DFT results

| Formula | Space group | Case | Method | Remark | Magnetic moment [μB per atom] | experimental value |
|---|---|---|---|---|---|---|
| RuTiBa4O8 | Cmmm | -1.5% uniaxial strain parallel to [010] | v2-sregTM | - | 0.14 | - |
| TaCo2Ga | P4/mmm | - | r2SCAN | - | 0.50 | - |
| Au5Fe2Si | Pbam | - | BEEF-vdW | not the ground state | 0.76 | - |
| FeSi | P2_1/c | +1.6% uniaxial strain parallel to [100] | r2SCAN | - | 0.48 | unstrained FeSi (phase not stated): saturation moment per atom 0.1 μB (5 K, disordered alloy, per Fe atom, magnetisation measurements) |
| CrRuTlO6 | P312 | - | TM | - | 0.46 | - |
| VMgF6 | P4/mmm | ordered, space group P4/mmm, 33% unlike pairs | LDA | - | 0.14 | - |
| D03 AlFe3 | - | uniaxial [110] strain of +1.5%, laterally clamped | HSE06 | - | 2.01 | unstrained AlFe3 (Fm-3m): saturation moment per atom 1.3 μB |
| C8H32B6CrO2 | P2_1/c | - | TASK | not the ground state; doubtful: the run may have ended in a false, metastable or unconverged electronic or spin state | 0.04 | - |
| Ir3FeTa4 | I4/mmm | using the Hf4FeIr3 cell parameters | optB88-vdW | - | 0.25 | - |
| AgNiRhCo | Cmm2 | - | optPBE-vdW | - | 0.73 | - |
| Mo2InGaO8 | Imm2 | +3% shear strain between [001] and [010] | HSE06 | - | 0.17 | - |
| α-Fe2O3 | R-3c | external pressure of 5 GPa | optB88-vdW+SOC | doubtful: the result may owe much to the strain of another method's geometry | 0.40 | Fe2O3 (α (hematite), R-3c) at ambient pressure: saturation moment per atom 0.002 μB (in a saturating field, along perpendicular to [111], weak ferromagnetic moment of canted antiferromagnet) |
| Ni2Fe2Co2Pd | Pm | Pm order with 46% unlike pairs | HSE06 | - | 1.74 | - |
| Mn4MgSe2Te3 | I-4m2 | AFM, alternating (110) planes | r2SCAN | - | 0.00 | - |
| GdAg3Si2 | Imma | - | PBE+U | - | 1.25 | - |
| Os2NpSi2 | I4/mmm | - | LDA | - | 0.62 | - |
| V2NiS4 | C2/m | using the NiAl2S4 cell parameters | PBEsol | - | 0.00 | - |
| Co6NiGe | P-6m2 | biaxially strained by +0.75% in the (0001) plane | vdW-DF2 | - | 1.17 | - |
| Fe3B | I-42m | biaxially strained by -3% in the (001) plane | r2SCAN | - | 1.62 | - |
| InAu2Ti3 | P4/mmm | external pressure of 8 GPa | HSE06 | doubtful | 0.45 | - |
| MoCrSm2O8 | I-4m2 | uniaxial [001] strain of +4.5%, laterally clamped | r2SCAN | - | 1.00 | - |
| CoPt2 | I4/mmm | - | LDA | - | 0.83 | - |
| NiInF3 | Pm-3m | - | v2-sregTM | - | 0.00 | - |
| NpH3 | P-3m1 | biaxially strained by +1.2% in the (0001) plane | r2SCAN | - | 0.00 | - |